First-principles data

With r2SCAN, we obtain for CaHf2GeO7 [Cmcm, no. 63] a net magnetization of 0.00 μ_B/atom. With r²SCAN+rVV10, we obtain for Ba2N [P6_3mc, no. 186] a net magnetization of 0.00 μ_B/atom. With r²SCAN+rVV10, we obtain for InHf2ZrS6 [Cm, no. 8] a net magnetization of 0.00 μ_B/atom. With r2SCAN, we obtain for Ti19N20 [P4/mmm, no. 123] a net magnetization of 0.00 μ_B/atom. With r2SCAN, we obtain for BaHfSb2 [R-3m, no. 166] a net magnetization of 0.00 μ_B/atom. Calculations on CoCu3Be8 [R3m, no. 160] with r2SCAN yield a net magnetization of 0.00 μ_B/atom. With r²SCAN+rVV10, we obtain for Nb2Mo3O14 [Imm2, no. 44] a net magnetization of 0.00 μ_B/atom. Calculations on Ba3SnO5 [P4/mmm, no. 123] with BEEF-vdW yield a net magnetization of 0.00 μ_B/atom. With HSE06+D3, we obtain for cinnabar-type CdTe a net magnetization of 0.00 μ_B/atom. Calculations on Ni2ZnGe3 [P-4m2, no. 115] with r2SCAN yield a net magnetization of 0.00 μ_B/atom. Calculations on Li2Sc2Hf5N8 [P-3m1] with r2SCAN yield a net magnetization of 0.00 μ_B/atom. Calculations on Sc6As5Se [R3m, no. 160] with r2SCAN yield a net magnetization of 0.00 μ_B/atom. Calculations on LiMn2Si2Te6 [P312, no. 149] with r2SCAN yield a net magnetization of 0.82 μ_B/atom. With r²SCAN+D4, we obtain for TaSe5 [Cmcm, no. 63] a net magnetization of 0.00 μ_B/atom. Calculations on La2O2Te [Amm2, no. 38] with r2SCAN yield a net magnetization of 0.00 μ_B/atom. With r²SCAN+rVV10, we obtain for Cu2AuTaTe4 [P-42m, no. 111] a net magnetization of 0.00 μ_B/atom.